Relaxed structures from a DFT study of N on Si's site near the interface of pseudomorphic Si0.75Ge0.25 on Si(001)

They can include metastable forms and reference structures, such as a clean host or a free molecule. Learned potentials proposed many of the starting structures, and made any amorphous part.

A periodic cell (Ge30NSi209, net moment 1 μB), relaxed in r2SCAN:
240
Lattice="12.174 0 0 0 12.174 0 0 0 32.9198" pbc="T T T"
Si 7.909 0.598 0.688
Si 11.557 1.853 0.692
Si 3.031 3.031 0.71
Si 6.675 4.285 0.69
Ge 10.338 5.473 0.714
Si 1.823 6.683 0.709
Si 5.463 7.923 0.708
Ge 9.114 9.132 0.713
Ge 0.621 10.308 0.692
Si 4.263 11.564 0.717
Ge 0.012 0.027 2.091
Si 3.659 1.217 2.084
Ge 7.311 2.444 2.086
Si 10.969 3.634 2.109
Si 2.408 4.851 2.065
Si 6.107 6.109 2.06
Si 9.752 7.31 2.122
Si 1.231 8.481 2.111
Si 4.858 9.739 2.091
Si 8.473 10.978 2.09
Ge 4.252 5.497 3.446
Si 7.915 6.713 3.445
Si 1.865 0.611 3.473
Si 5.472 1.799 3.467
Si 9.165 3.032 3.482
Si 0.607 4.275 3.466
Si 11.583 7.896 3.482
Si 3.042 9.137 3.473
Si 6.673 10.355 3.468
Ge 10.309 11.57 3.502
Si 6.096 0.007 4.849
Si 7.306 8.522 4.803
Si 10.982 9.715 4.837
Si 2.474 10.978 4.834
Si 9.729 1.248 4.901
Ge 1.22 2.437 4.879
Ge 4.88 3.629 4.886
Ge 8.542 4.882 4.862
Si 0.014 6.08 4.864
Si 3.622 7.322 4.851
Si 7.898 0.646 6.235
Si 1.834 6.685 6.236
Ge 5.491 7.888 6.218
Ge 9.148 9.09 6.217
Ge 0.629 10.373 6.234
Si 4.271 11.62 6.214
Si 11.545 1.831 6.281
Si 3.045 3.05 6.297
Si 6.72 4.257 6.274
Si 10.395 5.469 6.262
Si 3.678 1.23 7.641
Si 7.321 2.447 7.636
Si 2.445 4.88 7.637
Si 6.098 6.058 7.639
Si 9.742 7.257 7.628
Si 1.226 8.505 7.594
Ge 4.9 9.793 7.613
Ge 8.561 10.99 7.632
Si 0.017 0.036 7.657
Si 10.973 3.657 7.654
Si 1.851 0.639 9.008
Si 5.503 1.859 9.006
Si 9.143 3.038 9.017
Si 0.631 4.27 9.018
Si 4.279 5.447 9.004
Si 7.927 6.656 8.986
Ge 11.575 7.924 9.015
Ge 3.025 9.149 9.012
Si 6.732 10.364 9.015
Si 10.399 11.594 9.049
Ge 6.163 0.033 10.404
Si 9.766 1.235 10.407
Si 1.272 2.461 10.387
Si 4.885 3.651 10.407
Si 8.507 4.854 10.372
Si 0.049 6.085 10.397
Ge 3.681 7.274 10.419
Ge 7.345 8.513 10.385
Si 10.981 9.773 10.425
Si 2.405 10.995 10.387
Ge 10.347 5.514 11.749
Si 8.001 0.625 11.833
Ge 11.621 1.828 11.801
Si 3.061 3.063 11.79
Si 6.709 4.267 11.773
Si 1.832 6.684 11.807
Si 5.529 7.88 11.795
Si 9.167 9.169 11.793
Si 0.635 10.355 11.785
Ge 4.253 11.594 11.768
Si 7.355 2.466 13.145
Si 9.723 7.341 13.145
Si 1.271 8.538 13.139
Si 3.638 1.243 13.169
Ge 11.001 3.711 13.239
Si 2.464 4.881 13.18
Si 6.113 6.077 13.175
Ge 4.928 9.727 13.171
Si 8.606 10.962 13.209
Si 0.043 12.142 13.194
Si 1.852 0.585 14.548
Ge 5.5 1.854 14.536
Si 4.274 5.505 14.549
Si 7.937 6.702 14.53
Ge 11.576 7.946 14.512
Si 3.073 9.134 14.536
Si 9.128 3.072 14.56
Si 0.689 4.333 14.617
Si 6.769 10.367 14.556
Si 10.448 11.514 14.609
Si 6.122 0 15.915
Ge 9.757 1.209 15.924
Ge 1.248 2.434 15.939
Si 4.882 3.706 15.931
Si 8.543 4.891 15.918
Si 3.68 7.344 15.919
Si 7.365 8.53 15.898
Si 2.473 10.94 15.915
Ge 0.086 6.192 16.048
Si 11.086 9.701 16.039
Si 5.524 7.949 17.246
Si 7.908 0.594 17.305
Si 11.609 1.731 17.328
Si 3.055 3.167 17.311
Si 6.712 4.289 17.282
Si 10.36 5.443 17.31
Si 9.176 9.107 17.289
Si 4.282 11.613 17.253
Si 1.891 7.076 17.443
Si 0.862 10.081 17.42
N 1.684 8.687 18.304
Si 3.643 1.275 18.629
Si 7.3 2.441 18.637
Si 6.066 6.109 18.633
Si 4.856 9.762 18.599
Si 8.517 10.928 18.643
Si 10.971 3.593 18.658
Si 2.394 5.04 18.662
Si 9.709 7.264 18.656
Si 0.065 12.012 18.657
Si 2.858 9.08 19.665
Si 1.824 0.621 19.994
Si 5.471 1.831 19.997
Si 9.123 3.029 20.007
Si 0.6 4.28 20.002
Si 4.252 5.483 20.007
Si 7.878 6.686 20.013
Si 6.672 10.338 19.993
Si 10.348 11.534 20
Si 11.415 7.856 20.112
Si 3.534 7.35 21.231
Si 2.367 10.869 21.225
Si 6.064 12.163 21.346
Si 9.725 1.194 21.353
Si 1.202 2.442 21.351
Si 4.852 3.648 21.358
Si 8.497 4.856 21.362
Si 12.13 6.059 21.393
Si 7.263 8.517 21.359
Si 10.9 9.726 21.39
Si 5.38 7.932 22.646
Si 4.203 11.499 22.637
Si 7.889 0.593 22.713
Si 11.546 1.823 22.711
Si 3.024 3.035 22.713
Si 6.669 4.253 22.72
Si 10.303 5.458 22.743
Si 1.799 6.696 22.697
Si 9.073 9.121 22.742
Si 0.585 10.334 22.692
Si 3.613 1.17 24.027
Si 6.024 6.101 24.032
Si 7.279 2.42 24.073
Si 10.925 3.632 24.091
Si 2.412 4.868 24.064
Si 9.702 7.295 24.087
Si 1.19 8.516 24.067
Si 4.831 9.731 24.057
Si 8.484 10.954 24.094
Si 12.156 12.163 24.062
Si 1.803 0.599 25.426
Si 5.44 1.791 25.407
Si 9.098 3.025 25.446
Si 0.586 4.259 25.431
Si 4.232 5.471 25.427
Si 7.857 6.694 25.418
Si 11.538 7.908 25.435
Si 3.014 9.124 25.43
Si 6.652 10.339 25.436
Si 10.328 11.559 25.433
Si 9.718 1.205 26.806
Si 1.2 2.431 26.79
Si 4.842 3.63 26.773
Si 8.48 4.864 26.785
Si 12.15 6.083 26.797
Si 3.628 7.298 26.791
Si 7.274 8.515 26.795
Si 10.936 9.735 26.799
Si 2.412 10.951 26.795
Si 6.054 12.164 26.798
Si 6.663 4.241 28.15
Si 10.314 5.472 28.148
Si 7.886 0.596 28.158
Si 11.55 1.825 28.159
Si 3.026 3.038 28.154
Si 1.805 6.693 28.157
Si 5.453 7.903 28.156
Si 9.106 9.126 28.156
Si 0.59 10.344 28.159
Si 4.234 11.56 28.165
Si 12.164 -0.001 29.521
Si 3.635 1.218 29.527
Si 7.282 2.424 29.522
Si 10.937 3.652 29.522
Si 2.422 4.868 29.517
Si 6.059 6.072 29.514
Si 9.715 7.297 29.515
Si 1.205 8.521 29.522
Si 4.854 9.73 29.518
Si 8.503 10.951 29.525
Si 1.814 0.607 30.891
Si 5.461 1.822 30.896
Si 9.11 3.035 30.883
Si 0.6 4.262 30.881
Si 4.241 5.475 30.893
Si 7.886 6.688 30.874
Si 11.548 7.904 30.871
Si 3.038 9.122 30.887
Si 6.676 10.343 30.885
Si 10.337 11.569 30.879
Si 8.488 4.863 32.234
Si 0.01 6.095 32.242
Si 7.266 8.509 32.239
Si 10.944 9.733 32.218
Si 2.464 10.959 32.24
Si 9.734 1.216 32.255
Si 1.21 2.438 32.251
Si 4.85 3.651 32.261
Si 3.642 7.301 32.265
Si 6.078 12.168 32.257

A periodic cell (Ge30NSi209, charge +1), relaxed in r2SCAN:
240
Lattice="12.174 0 0 0 12.174 0 0 0 32.9198" pbc="T T T"
Si 7.916 0.594 0.689
Si 11.566 1.848 0.692
Si 3.039 3.028 0.71
Si 6.682 4.282 0.69
Ge 10.344 5.47 0.714
Si 1.83 6.681 0.708
Si 5.471 7.922 0.706
Ge 9.121 9.129 0.714
Ge 0.629 10.305 0.691
Si 4.271 11.561 0.716
Ge 0.013 0.022 2.09
Si 3.659 1.213 2.084
Ge 7.311 2.44 2.086
Si 10.969 3.629 2.107
Si 2.407 4.847 2.063
Si 6.108 6.106 2.058
Si 9.751 7.305 2.121
Si 1.231 8.477 2.11
Si 4.859 9.736 2.09
Si 8.473 10.974 2.091
Ge 4.248 5.498 3.441
Si 7.911 6.711 3.443
Si 1.861 0.611 3.473
Si 5.469 1.799 3.466
Si 9.162 3.029 3.481
Si 0.602 4.276 3.463
Si 11.58 7.896 3.48
Si 3.04 9.137 3.47
Si 6.67 10.354 3.468
Ge 10.305 11.569 3.502
Si 6.087 0.006 4.848
Si 3.612 7.321 4.846
Si 7.297 8.519 4.801
Si 10.973 9.713 4.837
Si 2.465 10.977 4.833
Si 9.719 1.246 4.902
Ge 1.206 2.438 4.876
Ge 4.868 3.629 4.881
Ge 8.531 4.88 4.86
Si 0.002 6.079 4.862
Si 7.884 0.647 6.235
Si 1.82 6.69 6.23
Ge 5.478 7.888 6.214
Ge 9.135 9.09 6.216
Ge 0.617 10.376 6.232
Si 4.259 11.622 6.211
Si 11.529 1.835 6.282
Si 3.028 3.055 6.289
Si 6.703 4.259 6.27
Si 10.378 5.472 6.26
Si 3.653 1.234 7.631
Si 7.298 2.448 7.634
Si 2.425 4.885 7.63
Si 6.077 6.058 7.638
Si 9.718 7.256 7.631
Si 1.207 8.507 7.591
Ge 4.883 9.791 7.608
Ge 8.539 10.987 7.631
Si 12.172 0.038 7.655
Si 10.949 3.661 7.655
Si 1.831 0.645 9.005
Si 5.47 1.868 8.997
Si 9.111 3.051 9.017
Si 0.608 4.282 9.01
Si 4.253 5.455 9
Si 7.9 6.659 8.991
Ge 11.552 7.928 9.011
Ge 3.005 9.155 9.006
Si 6.708 10.362 9.014
Si 10.376 11.598 9.043
Ge 6.115 0.035 10.387
Si 9.732 1.241 10.393
Si 1.252 2.475 10.375
Si 4.857 3.659 10.403
Si 8.467 4.86 10.388
Si 0.021 6.09 10.397
Ge 3.654 7.282 10.417
Ge 7.308 8.51 10.395
Si 10.949 9.775 10.42
Si 2.379 10.998 10.383
Ge 10.316 5.524 11.749
Si 7.945 0.65 11.798
Ge 11.59 1.855 11.772
Si 3.033 3.082 11.785
Si 6.656 4.286 11.793
Si 1.804 6.691 11.803
Si 5.488 7.883 11.81
Si 9.135 9.17 11.79
Si 0.605 10.359 11.774
Ge 4.22 11.589 11.776
Si 7.31 2.47 13.14
Si 1.232 8.543 13.135
Si 3.618 1.257 13.157
Ge 10.972 3.715 13.237
Si 2.442 4.897 13.182
Si 6.048 6.092 13.216
Si 9.688 7.344 13.156
Ge 4.875 9.72 13.198
Si 8.515 10.98 13.158
Si 0.005 12.162 13.156
Si 1.8 0.634 14.51
Ge 5.468 1.854 14.546
Si 9.083 3.097 14.544
Si 7.894 6.713 14.54
Ge 11.554 7.95 14.517
Si 10.344 11.609 14.502
Si 0.665 4.356 14.601
Si 4.198 5.535 14.616
Si 3.01 9.114 14.566
Si 6.725 10.369 14.565
Ge 9.695 1.238 15.916
Ge 1.232 2.462 15.931
Si 4.864 3.707 15.942
Si 8.507 4.901 15.919
Si 7.312 8.531 15.914
Si 10.898 9.773 15.897
Si 2.454 10.977 15.881
Si 6.071 12.162 15.933
Si 3.571 7.367 16.042
Ge 0.058 6.186 16.063
Si 0.513 10.611 17.095
Si 7.865 0.593 17.312
Si 11.545 1.853 17.283
Si 3.069 3.093 17.315
Si 6.7 4.282 17.291
Si 10.329 5.464 17.293
Si 5.489 7.925 17.275
Si 9.127 9.125 17.293
Si 4.239 11.567 17.29
Si 1.791 6.922 17.626
Si 3.645 1.231 18.649
Si 7.296 2.44 18.649
Si 9.9 7.338 18.636
Si 4.719 9.679 18.631
Si 12.135 0.025 18.683
Si 10.963 3.657 18.677
Si 2.459 4.912 18.695
Si 6.145 6.116 18.654
Si 8.453 10.924 18.653
N 1.344 8.186 18.909
Si 11.928 7.909 19.846
Si 2.771 8.919 19.855
Si 1.826 0.586 20.006
Si 5.479 1.808 20.012
Si 9.131 3.026 20.012
Si 0.639 4.234 20.028
Si 4.319 5.466 20.029
Si 8.016 6.721 19.995
Si 6.596 10.296 19.999
Si 10.304 11.527 20.005
Si 0.047 6.087 21.344
Si 3.637 7.284 21.346
Si 11.067 9.68 21.262
Si 2.374 10.841 21.266
Si 9.734 1.192 21.368
Si 1.223 2.401 21.379
Si 4.888 3.628 21.378
Si 8.541 4.867 21.359
Si 7.314 8.505 21.353
Si 6.074 12.142 21.356
Si 9.195 9.092 22.647
Si 7.909 0.574 22.717
Si 11.563 1.803 22.727
Si 3.053 3.016 22.727
Si 6.715 4.245 22.722
Si 10.373 5.482 22.699
Si 1.849 6.658 22.74
Si 5.478 7.899 22.7
Si 0.608 10.334 22.724
Si 4.225 11.485 22.652
Si 3.642 1.154 24.042
Si 8.566 10.916 24.041
Si 7.314 2.409 24.075
Si 10.969 3.647 24.068
Si 2.444 4.835 24.099
Si 6.082 6.07 24.07
Si 9.751 7.292 24.065
Si 1.226 8.499 24.077
Si 4.874 9.714 24.065
Si 0.002 12.156 24.088
Si 1.832 0.588 25.439
Si 5.475 1.783 25.41
Si 9.14 3.029 25.431
Si 0.612 4.241 25.448
Si 4.27 5.454 25.445
Si 7.917 6.684 25.423
Si 11.571 7.898 25.439
Si 3.052 9.111 25.436
Si 6.72 10.32 25.406
Si 10.353 11.546 25.442
Si 9.747 1.205 26.799
Si 1.224 2.415 26.805
Si 4.873 3.614 26.786
Si 8.522 4.854 26.79
Si 0.001 6.072 26.804
Si 3.656 7.285 26.798
Si 7.311 8.504 26.79
Si 10.963 9.722 26.804
Si 2.444 10.938 26.799
Si 6.105 12.146 26.779
Si 7.916 0.596 28.155
Si 11.572 1.811 28.166
Si 3.051 3.028 28.161
Si 6.695 4.236 28.151
Si 10.344 5.461 28.159
Si 1.83 6.684 28.162
Si 5.484 7.896 28.153
Si 9.132 9.118 28.16
Si 0.617 10.334 28.162
Si 4.274 11.548 28.152
Si 3.663 1.203 29.522
Si 7.304 2.418 29.524
Si 10.959 3.64 29.529
Si 2.441 4.858 29.521
Si 6.081 6.065 29.514
Si 9.734 7.288 29.519
Si 1.225 8.511 29.526
Si 4.878 9.721 29.515
Si 8.525 10.948 29.523
Si 0.01 12.16 29.525
Si 1.835 0.598 30.887
Si 5.479 1.817 30.896
Si 9.127 3.028 30.887
Si 0.618 4.254 30.886
Si 4.259 5.47 30.892
Si 7.902 6.683 30.876
Si 11.564 7.898 30.874
Si 3.058 9.117 30.885
Si 6.695 10.341 30.883
Si 10.354 11.562 30.882
Si 8.497 4.857 32.236
Si 0.02 6.088 32.243
Si 7.277 8.505 32.238
Si 10.954 9.726 32.221
Si 2.476 10.952 32.24
Si 9.745 1.209 32.258
Si 1.224 2.428 32.251
Si 4.86 3.645 32.261
Si 3.653 7.296 32.264
Si 6.089 12.163 32.257

A periodic cell (Ge30NSi209, charge +1), relaxed in r2SCAN:
240
Lattice="12.174 0 0 0 12.174 0 0 0 32.9198" pbc="T T T"
Si 7.913 0.6 0.689
Si 11.562 1.854 0.693
Si 3.036 3.033 0.71
Si 6.68 4.287 0.691
Ge 10.342 5.475 0.715
Si 1.828 6.685 0.71
Si 5.469 7.926 0.707
Ge 9.119 9.134 0.714
Ge 0.626 10.31 0.693
Si 4.268 11.566 0.717
Ge 0.015 0.028 2.091
Si 3.662 1.218 2.084
Ge 7.313 2.445 2.087
Si 10.972 3.635 2.109
Si 2.411 4.852 2.065
Si 6.11 6.111 2.06
Si 9.754 7.311 2.122
Si 1.233 8.483 2.111
Si 4.86 9.74 2.091
Si 8.475 10.98 2.091
Ge 4.254 5.499 3.444
Si 7.916 6.714 3.445
Si 1.867 0.613 3.473
Si 5.474 1.8 3.467
Si 9.167 3.033 3.482
Si 0.609 4.276 3.466
Si 11.585 7.897 3.481
Si 3.044 9.138 3.472
Si 6.675 10.355 3.468
Ge 10.31 11.571 3.502
Si 6.096 0.007 4.849
Si 3.621 7.322 4.849
Si 7.305 8.522 4.802
Si 10.982 9.715 4.836
Si 2.474 10.978 4.833
Si 9.729 1.248 4.901
Ge 1.22 2.438 4.879
Ge 4.879 3.63 4.885
Ge 8.542 4.882 4.861
Si 0.014 6.08 4.863
Si 7.897 0.646 6.234
Si 1.833 6.685 6.234
Ge 5.49 7.887 6.216
Ge 9.147 9.09 6.215
Ge 0.629 10.373 6.232
Si 4.27 11.62 6.213
Si 11.544 1.831 6.28
Si 3.044 3.05 6.295
Si 6.718 4.257 6.273
Si 10.393 5.469 6.261
Si 3.675 1.229 7.639
Si 7.317 2.446 7.635
Si 2.442 4.879 7.635
Si 6.093 6.056 7.639
Si 9.738 7.256 7.627
Si 1.223 8.504 7.591
Ge 4.897 9.791 7.611
Ge 8.557 10.988 7.631
Si 0.014 0.036 7.654
Si 10.969 3.656 7.653
Si 1.848 0.637 9.006
Si 5.498 1.857 9.005
Si 9.138 3.037 9.016
Si 0.628 4.269 9.016
Si 4.274 5.444 9.004
Si 7.922 6.655 8.985
Ge 11.571 7.923 9.011
Ge 3.021 9.148 9.009
Si 6.728 10.362 9.012
Si 10.396 11.592 9.046
Ge 6.156 0.03 10.401
Si 9.76 1.233 10.403
Si 1.268 2.459 10.383
Si 4.877 3.647 10.407
Si 8.498 4.853 10.372
Si 0.043 6.084 10.394
Ge 3.675 7.272 10.416
Ge 7.337 8.511 10.384
Si 10.975 9.771 10.421
Si 2.399 10.992 10.384
Ge 10.34 5.512 11.743
Si 7.994 0.624 11.827
Ge 11.616 1.825 11.795
Si 3.054 3.056 11.792
Si 6.698 4.267 11.774
Si 1.826 6.681 11.804
Si 5.52 7.878 11.794
Si 9.16 9.167 11.787
Si 0.63 10.353 11.781
Ge 4.246 11.591 11.767
Si 7.346 2.462 13.14
Si 9.714 7.339 13.138
Si 1.264 8.535 13.135
Si 3.628 1.233 13.174
Ge 10.994 3.707 13.229
Si 2.458 4.879 13.176
Si 6.097 6.078 13.179
Ge 4.917 9.724 13.17
Si 8.596 10.96 13.201
Si 0.036 12.139 13.189
Ge 5.493 1.851 14.533
Si 7.928 6.701 14.524
Ge 11.568 7.943 14.504
Si 3.061 9.129 14.539
Si 6.76 10.368 14.549
Si 1.84 0.57 14.555
Si 9.122 3.068 14.55
Si 0.683 4.323 14.605
Si 4.256 5.506 14.558
Si 10.437 11.515 14.598
Ge 9.748 1.206 15.918
Ge 1.245 2.429 15.934
Si 4.878 3.704 15.927
Si 8.533 4.886 15.906
Si 3.654 7.346 15.936
Si 7.347 8.528 15.888
Si 2.454 10.92 15.932
Si 6.109 12.17 15.911
Ge 0.076 6.184 16.032
Si 11.069 9.7 16.025
Si 5.512 7.95 17.244
Si 7.897 0.596 17.297
Si 11.603 1.73 17.317
Si 3.055 3.157 17.304
Si 6.711 4.284 17.276
Si 10.36 5.421 17.291
Si 9.156 9.125 17.272
Si 4.271 11.607 17.252
Si 0.82 10.073 17.439
Si 1.855 7.058 17.463
N 1.55 8.641 18.404
Si 3.641 1.271 18.627
Si 7.297 2.439 18.634
Si 6.081 6.113 18.62
Si 9.71 7.263 18.606
Si 4.826 9.752 18.599
Si 8.494 10.929 18.64
Si 10.97 3.586 18.653
Si 2.409 5.029 18.661
Si 0.055 12.022 18.658
Si 2.828 9.069 19.691
Si 1.823 0.619 19.992
Si 5.471 1.829 19.994
Si 9.123 3.026 20
Si 0.612 4.259 19.987
Si 4.27 5.484 20.009
Si 7.886 6.69 20.028
Si 6.649 10.337 19.991
Si 10.329 11.549 19.984
Si 11.327 7.826 20.171
Si 3.547 7.343 21.238
Si 2.373 10.879 21.235
Si 6.064 12.165 21.346
Si 9.727 1.201 21.356
Si 1.212 2.436 21.355
Si 4.86 3.647 21.356
Si 8.502 4.851 21.357
Si 0.006 6.044 21.386
Si 7.261 8.523 21.355
Si 10.925 9.764 21.386
Si 4.211 11.505 22.644
Si 7.892 0.597 22.71
Si 11.554 1.824 22.708
Si 3.033 3.037 22.713
Si 6.674 4.253 22.721
Si 10.298 5.478 22.733
Si 1.823 6.703 22.717
Si 5.387 7.933 22.656
Si 9.074 9.105 22.738
Si 0.606 10.342 22.71
Si 3.623 1.175 24.031
Si 6.036 6.102 24.034
Si 12.165 -0.001 24.07
Si 7.289 2.423 24.074
Si 10.948 3.643 24.079
Si 2.426 4.864 24.071
Si 9.716 7.3 24.096
Si 1.2 8.52 24.079
Si 4.841 9.736 24.06
Si 8.506 10.96 24.084
Si 1.815 0.604 25.431
Si 5.451 1.796 25.409
Si 9.11 3.041 25.435
Si 0.598 4.264 25.436
Si 4.245 5.474 25.433
Si 7.864 6.696 25.424
Si 11.55 7.913 25.445
Si 3.027 9.129 25.438
Si 6.67 10.336 25.429
Si 10.34 11.563 25.436
Si 9.733 1.217 26.8
Si 1.209 2.434 26.794
Si 4.853 3.632 26.776
Si 8.492 4.867 26.788
Si 12.159 6.085 26.803
Si 3.638 7.3 26.796
Si 7.285 8.52 26.798
Si 10.944 9.74 26.805
Si 2.422 10.956 26.799
Si 6.071 12.166 26.793
Si 7.899 0.605 28.154
Si 11.559 1.829 28.162
Si 3.035 3.042 28.156
Si 6.672 4.244 28.152
Si 10.323 5.475 28.153
Si 1.815 6.696 28.162
Si 5.463 7.906 28.159
Si 9.115 9.129 28.16
Si 0.6 10.348 28.163
Si 4.248 11.561 28.163
Si 12.172 0.002 29.524
Si 3.646 1.22 29.525
Si 7.291 2.427 29.523
Si 10.945 3.654 29.525
Si 2.429 4.87 29.52
Si 6.068 6.075 29.516
Si 9.723 7.299 29.518
Si 1.213 8.524 29.526
Si 4.863 9.733 29.52
Si 8.513 10.958 29.523
Si 1.823 0.609 30.89
Si 5.468 1.825 30.897
Si 9.117 3.038 30.886
Si 0.606 4.264 30.884
Si 4.248 5.478 30.894
Si 7.893 6.691 30.876
Si 11.555 7.907 30.874
Si 3.046 9.125 30.888
Si 6.685 10.349 30.884
Si 10.344 11.572 30.881
Si 8.493 4.865 32.236
Si 0.016 6.097 32.244
Si 7.273 8.513 32.239
Si 10.95 9.736 32.22
Si 2.47 10.962 32.241
Si 9.739 1.218 32.257
Si 1.216 2.439 32.252
Si 4.855 3.653 32.262
Si 3.647 7.304 32.266
Si 6.084 12.171 32.258
